Simulation summary

Pd4Cu3As (I4/mmm), Ga(As), sublattice concentration 1/4 by DFT-r2SCAN => lattice parameter a 4.358 Å, lattice parameter c 11.46 Å, mean dopant-site bond length (CN = 14) 2.781 Å, per-atom volume change ΔV/V0 -0.503 %
Fe3Co2PtNi6 (P3m1), Ag(Ni) (site 2 of 6), dopant: Ag, 5.56% by DFT-r2SCAN => lattice parameter a 2.554 Å, lattice parameter c 24.80 Å, mean dopant-site bond length (CN = 12) 2.579 Å, per-atom volume change ΔV/V0 1.572 %